Computed values

With PET-OMAD-S (machine-learned potential), we obtain for Cu2AgIr (space group No. 25) a formation energy from the elements of 0.3 eV atom⁻¹.

With B3LYP+SOC, we obtain for Ge3SiO8 (space group No. 71) (on the lattice of Sn3SiO8) a computed min. direct gap of 1.802 eV.

With PET-MAD-S 1.6 (machine-learned potential), we obtain for CdZnSr2Ba2 (space group No. 38) a G_Hill of 9.96 GPa, a VRH Young's modulus of 24.74 GPa, a frequency of the highest optical mode at Γ in the computed cell of 109.3 cm-1, an energy relative to the composition-weighted average of Ba4ZnCd and Sr4ZnCd in their Cmmm forms of 4.095 meV/atom, a ν_VRH of 0.242 and a polycrystalline longitudinal sound velocity of 2.660 km/s.

With r2SCAN-L, we obtain for BaMgIn3 (space group I-4m2) (+1% biaxial strain in the (001) plane) a density of states within about 0.2 eV of the Fermi energy of 0.349 states/eV per atom and a half-trace of the in-plane stress tensor (compression negative) of 0.716 GPa.

Calculations on LaOH (space group No. 166) (on the lattice of AcOH) with RS-DDH yield a computed band-gap energy of 4.7 eV.

Calculations on Hf3W3Ge2Si (space group P-62m) with r2SCAN yield a density of states within about 0.2 eV of the Fermi energy of 0.891 states/eV per atom.

With sX-LDA, we obtain for AlRuCl6 (space group No. 166) (+2% uniaxial strain along [0001]) (remark: not the ground state) a highest spin moment of any atom of 0.987 μ_B.

With PBEsol, we obtain for YNaSSe (space group No. 160) a bulk elastic modulus of 45 GPa.

Calculations on BaRh2O6 (space group P-31m) with PBEsol (remark: without LO-TO splitting) yield a highest optical phonon frequency at Γ of 655 cm-1.

Calculations on Zn3Cd2S3Se2 (space group No. 44) (+1% biaxial strain in the (010) plane) with r2SCAN yield a strain energy of 1.642 meV/atom and a half-trace of the in-plane stress tensor (compression negative) of 1.135 GPa.

Calculations on AlNaSe2S (space group No. 8) with HSE06 yield a mean atomic volume of 24 Å3/atom.

With GW (G₀W₀@r2SCAN), we obtain for chalcostibite CuSbS2 a computed min. direct gap of 1.164 eV. In experiments on it, the smallest direct gap is 1.6 eV (300 K, optical absorption).

Calculations on CuKCl2 (space group No. 122) (-0.75% biaxial strain in the (001) plane) with r2SCAN+D4 yield a mean atomic volume of 23 Å3/atom.

With HSE06, we obtain for Sn2Pb2SeSTe2 (space group No. 6) an energy relative to the composition-weighted average of PbSnSTe and PbSnSeTe in their P21/m forms of 1.060 meV/atom.

With HSE06, we obtain for CuCrTe4 (space group No. 10) (-3% biaxial strain in the (100) plane) a mean atomic volume of 26 Å3/atom.

Calculations on V2NbC2 (space group No. 166) with PET-OMAD-S (machine-learned potential) yield a mean atomic volume of 11 Å3/atom.

Calculations on Bi2Sb2S3Se3 (space group No. 160) with LDA yield a mean atomic volume of 25 Å3/atom.

With PBEsol, we obtain for CuLa3O6 (space group No. 10) (remark: doubtful) an ε(0) of 19.

Calculations on Zn2STe (space group No. 160) (+1.8% shear strain between [0001] and [1-100]) with HSE06 yield a lowest zone-center optical phonon frequency (negative if imaginary) of 37.25 cm-1.

Calculations on TaRu2Pt (space group I-4m2) with PBEsol yield a mean atomic volume of 15 Å3/atom.

Calculations on Au2RhLu (space group No. 123) (on the lattice of ScRhAu2) with BEEF-vdW yield a density of states within about 0.2 eV of the Fermi energy of 0.138 states/eV per atom.

Calculations on Al4InPAs4 (space group No. 160) (+3% biaxial strain in the (0001) plane, other dimensions held) with HSE06 yield a computed min. direct gap of 1.638 eV.

Calculations on Ca4Cs4SbPAs2 (space group No. 107) with optPBE-vdW yield a computed band-gap energy of 1.6 eV.

With r2SCAN, we obtain for Al4MgCa (space group No. 216) a lattice parameter a of 7.819 angstrom, a mass per unit volume of 2.394 g/cm³ and an average nearest-neighbor distance ⟨d_NN⟩ of 2.922 angstrom.

Calculations on W3Ge4Si2 (space group No. 21) with r2SCAN yield a density of states within about 0.2 eV of the Fermi energy of 0.160 states/eV per atom.

With MACE-MPA-0 (machine-learned potential), we obtain for NiMnTaTi (space group No. 216) a mean atomic volume of 14 Å3/atom.

With r2SCAN, we obtain for Ga3AlN2PAs (space group No. 8) a mass per unit volume of 4.876 g/cm³, an average nearest-neighbor distance ⟨d_NN⟩ of 2.087 angstrom, a lattice parameter a of 7.132 angstrom, a lattice constant b of 7.086 angstrom, a unit cell dimension c of 6.128 angstrom and a conventional unit-cell parameter β of 125.5 degrees.

With PET-OMat-S (machine-learned potential), we obtain for Pb2Sn2SSe2Te (space group No. 25) (remark: doubtful: the cell and its end members may not have kept one structure) an energy relative to the composition-weighted average of Pb4SSe2Te and Sn4SSe2Te in their Pmm2 forms of 3.759 meV/atom.

With HISS+SOC, we obtain for ZnCu2GeS3Te (space group No. 8) (+3% shear strain between [001] and [010]) a computed band-gap energy of 1.7 eV.

Calculations on Al2Ga3InP6 (space group No. 21) with PET-OMAD-S+D3(BJ) (machine-learned potential) yield a lowest zone-center optical phonon frequency (negative if imaginary) of 72.14 cm-1, a mean κ_lat (T = 300 K) of 26.74 W/m·K and a κ_l,avg (300 K, no isotope scattering) of 27.10 W/m·K.

Calculations on Ga3AlNAs3 (space group Pm) (+0.5% biaxial strain in the (001) plane) with optB86b-vdW yield a computed band-gap energy of 0.0 eV.

With r2SCAN, we obtain for Ag3Na3Sb2 (space group No. 166) (remark: without LO-TO splitting) a highest optical phonon frequency at Γ of 219 cm-1.